Computed values

A defect pair of an O dopant on a N site and a N monovacancy in gallium nitride (GaN) (q = 0) was studied in r2SCAN meta-GGA, where its q_Bader(Ga) for one atom 1.0 Å from the defect center equals 0.92 e, its q_Bader(Ga) for one atom 1.9 Å from the defect center equals 1.21 e, its mean QTAIM charge q(Ga) of 2 atoms 2.5 Å from the centre of the defect equals 1.65 e, its q_Bader(N) for one atom 2.7 Å from the defect center equals -1.59 e, its mean QTAIM charge q(Ga) of 2 atoms 3.2 Å from the centre of the defect equals 1.09 e and its q_Bader(Ga) for one atom 3.4 Å from the defect center equals 1.66 e.